Calculations on orthorhombic Cs2LiAlAs2 in Ibam with an optimally tuned hybrid (PBE-based) yield a tuned fraction of short-range exact exchange of 28.6 % and a quadratic spread of the Wannier function used to tune the functional of 4.10 Å².
With an optimally tuned hybrid (PBE-based), we obtain for trigonal Sr3Bi4Sb2O18 in P321 a tuned fraction of short-range exact exchange of 20.0 % and a quadratic spread of the Wannier function used to tune the functional of 0.97 Å².
Calculations on orthorhombic SrGeN2 in P212121 with an optimally tuned hybrid (PBE-based) yield a tuned fraction of short-range exact exchange of 19.5 % and a quadratic spread of the Wannier function used to tune the functional of 1.87 Å².
With an optimally tuned hybrid (PBE-based), we obtain for tetragonal MgZnSi2P4 in I-4 a tuned fraction of short-range exact exchange of 24.7 % and a quadratic spread of the Wannier function used to tune the functional of 2.79 Å².
Calculations on hexagonal La3CuSnSe7 in P63 with an optimally tuned hybrid (PBE-based) yield a tuned fraction of short-range exact exchange of 29.5 % and a quadratic spread of the Wannier function used to tune the functional of 2.95 Å².
Calculations on chalcopyrite AgInSe2 with an optimally tuned hybrid (PBE-based) yield a tuned fraction of short-range exact exchange of 30.9 % and a quadratic spread of the Wannier function used to tune the functional of 2.55 Å².
With an optimally tuned hybrid (PBE-based), we obtain for monoclinic Al7Sb2Te8 in C2 a tuned fraction of short-range exact exchange of 37.0 % and a quadratic spread of the Wannier function used to tune the functional of 3.06 Å².
With an optimally tuned hybrid (PBE-based), we obtain for tetragonal Cu2HgO4 in I41/a a tuned fraction of short-range exact exchange of 12.1 % and a quadratic spread of the Wannier function used to tune the functional of 1.22 Å².
With an optimally tuned hybrid (PBE-based), we obtain for triclinic WTe3O12 in P-1 a tuned fraction of short-range exact exchange of 25.7 % and a quadratic spread of the Wannier function used to tune the functional of 0.83 Å².
With an optimally tuned hybrid (PBE-based), we obtain for orthorhombic Ba5Sb2O2 in Amm2 a tuned fraction of short-range exact exchange of 26.5 % and a quadratic spread of the Wannier function used to tune the functional of 4.98 Å².
Calculations on monoclinic HfZrI8 in C2 with an optimally tuned hybrid (PBE-based) yield a tuned fraction of short-range exact exchange of 43.6 % and a quadratic spread of the Wannier function used to tune the functional of 2.52 Å².
Calculations on wolframite-type InVO4 with an optimally tuned hybrid (PBE-based) yield a tuned fraction of short-range exact exchange of 17.9 % and a quadratic spread of the Wannier function used to tune the functional of 1.21 Å².